Calculated properties

Q: What does DFT (r2SCAN) give for PdSnTe in Pbca?
A: The average QTAIM atomic volume of Pd is 20.2 Å³, the average QTAIM atomic volume of Sn is 22.4 Å³ and the average QTAIM atomic volume of Te is 29.3 Å³.